According to optB88-vdW//rev-vdW-DF2, Ru(EtCp) adsorbed on Ru(10-11) (remark: the same calculation in rev-vdW-DF2 missed its lab check) has a formation energy (against Ru(s), CH4(g) and H2(g)) of 5.12 eV.